DFT results

DFT (PBE) predicts that the point defect Co_Ru in fcc Ru (substituted fraction x = 1/27) has a N(E) within ~0.4 eV of EF of 1.044 states/eV per atom.

WC predicts that As substituting for Si (next to 9 Si, 2 Ti and 3 Zr) in ZrTiSi4 (space group F222) (4.17% As) has a N(E) within ~0.4 eV of EF of 0.327 states/eV per atom.

rev-vdW-DF2 gives the point defect As_Se (site 6 of 7) in trigonal ordered PtS₀.₆Se₁.₄ (space group P3m1) (substituted fraction x = 1/21) a N(E) within ~0.4 eV of EF of 0.252 states/eV per atom.

DFT (r2SCAN) gives monoclinic hafnium zirconium titanium silicide HfZrTi₂Si₈ (space group Cm) a N(E) within ~0.4 eV of EF of 0.250 states/eV per atom.

DFT (PBE) predicts that monoclinic hafnium molybdenum titanium oxide HfMo₂TiO₈ (space group P2/m) has a N(E) within ~0.4 eV of EF of 0.411 states/eV per atom, a spin polarisation in the vicinity of the Fermi level of 75.31 % and a largest on-site spin moment of 1.517 Bohr magnetons.

DFT (PBEsol) predicts that the point defect S_C (next to 3 Ti and 3 V) in rhombohedral C₂N₂Ti₃V (space group R3m) (x_S = 12.5%) has a N(E) within ~0.4 eV of EF of 0.362 states/eV per atom.

DFT (PBE) predicts that the point defect P_Te (next to 3 W) in hexagonal niobium tungsten telluride NbWTe₄ (space group P-6m2) (substituted fraction x = 1/16) (remark: doubtful: the average over energy may be far from the value at the Fermi level itself, and can even change the other way) has a N(E) within ~0.4 eV of EF of 0.528 states/eV per atom.

WC gives the point defect In_Cd in hcp Cd (substituted fraction x = 1/36) a N(E) within ~0.4 eV of EF of 0.283 states/eV per atom.

DFT (PBEsol) gives Co3NiSi4 (space group R3) a N(E) within ~0.4 eV of EF of 0.345 states/eV per atom.

DFT (PBEsol) gives rocksalt SSc (space group Fm-3m) a N(E) within ~0.4 eV of EF of 0.513 states/eV per atom.

DFT (PBEsol) predicts that the point defect Ti_Hf (next to 4 C and 2 N) in cubic C₃Hf₄N (space group Pm-3m) (substituted fraction x = 1/16) has a N(E) within ~0.4 eV of EF of 0.202 states/eV per atom.

PBE+D3(BJ) predicts that the point defect Cl_Te in hexagonal S₂Te₂TiW (space group P-6m2) (x_Cl = 25%) has a N(E) within ~0.4 eV of EF of 0.433 states/eV per atom, a spin polarisation in the vicinity of the Fermi level of -6.91 %, a total spin moment ms of the cell of 1.432 Bohr magnetons and a largest on-site spin moment of 0.578 Bohr magnetons.

RPBE predicts that the point defect O_H in tetragonal H₂Ti (x_O = 12.5%) has a N(E) within ~0.4 eV of EF of 0.375 states/eV per atom.

DFT (PBE) gives the point defect Hf_Sc in hexagonal ScRu₂ intermetallic (space group P6₃/mmc) (x_Hf = 25%) a N(E) within ~0.4 eV of EF of 1.060 states/eV per atom.

DFT-LDA predicts that Ag2CuSn (space group Pmm2) has a N(E) within ~0.4 eV of EF of 0.277 states/eV per atom.

DFT (r2SCAN) predicts that the point defect B_C in orthorhombic CW₂ (substituted fraction x = 1/8) has a N(E) within ~0.4 eV of EF of 0.434 states/eV per atom.

DFT-LDA gives tetragonal PdAu₂Cu₅ intermetallic (space group P4/mmm) a N(E) within ~0.4 eV of EF of 0.277 states/eV per atom.

DFT-LDA predicts that Au substituting for Li in LiSb (space group P4/mmm) (1 in 16) (remark: doubtful) has a N(E) within ~0.4 eV of EF of 0.358 states/eV per atom.

revTPSS gives a neutral Si vacancy in NaAlSi (space group Cmme) (under -1% of biaxial strain in the (110) plane, 24-atom cell) a N(E) within ~0.4 eV of EF of 0.195 states/eV per atom.

DFT (PBEsol) gives Zn substituting for Cu (site 3 of 3) in eta2-AlCu (space group C2/m) (1 in 15) a N(E) within ~0.4 eV of EF of 0.207 states/eV per atom.

DFT-LDA predicts that C40 Ge₂Ta has a N(E) within ~0.4 eV of EF of 0.341 states/eV per atom.

r2SCAN+SOC predicts that Ge substituting for Si in ThSiS (space group I4/mmm) (1 in 10) (remark: doubtful) has a N(E) within ~0.4 eV of EF of 0.173 states/eV per atom.

DFT (PBE) gives orthorhombic ordered Mo₀.₇₅W₀.₂₅Si₂ (space group Immm) a N(E) within ~0.4 eV of EF of 0.130 states/eV per atom.

DFT (r2SCAN) gives hexagonal CuS a N(E) within ~0.4 eV of EF of 0.287 states/eV per atom.

DFT (PBEsol) gives the point defect W_Mo⁰ in orthorhombic Ge₂MoSi₂W (space group Amm2) (36 atoms/cell) a N(E) within ~0.4 eV of EF of 0.186 states/eV per atom.

DFT (PBE) predicts that tetragonal PtAl₂ intermetallic (space group I4/mmm) ((001) biaxial strain, ε∥ = +1%) has a N(E) within ~0.4 eV of EF of 0.406 states/eV per atom.

DFT (PBE) predicts that rhombohedral Al₃Ba₃GeSi₂ (space group R32) has a N(E) within ~0.4 eV of EF of 0.528 states/eV per atom and a ΔE_mix vs. P-6m2 BaAlGe and P-6m2 BaAlSi of -0.115 meV per atom.

AM05 predicts that rhombohedral Cl₂CuN₂Rh₂ (space group R3m) has a N(E) within ~0.4 eV of EF of 0.432 states/eV per atom.

DFT (PBE) predicts that the point defect Ba_Sr in trigonal strontium gallium hydride SrGa₂H₂ (space group P-3m1) (substituted fraction x = 1/8) has a N(E) within ~0.4 eV of EF of 0.062 states/eV per atom.

DFT (PBEsol) gives the point defect V_W⁰ in orthorhombic tungsten titanium oxide WTiO₄ (space group Pnc2) (24 atoms/cell) (remark: doubtful) a N(E) within ~0.4 eV of EF of 0.302 states/eV per atom.

rev-vdW-DF2 gives monoclinic platinum nickel silicide Pt₃NiSi₄ (space group P2₁/m) a N(E) within ~0.4 eV of EF of 0.272 states/eV per atom.

DFT (PBEsol) predicts that N substituting for S in Cd3S2Se (space group P-3m1) (1 in 8) has a N(E) within ~0.4 eV of EF of 0.342 states/eV per atom.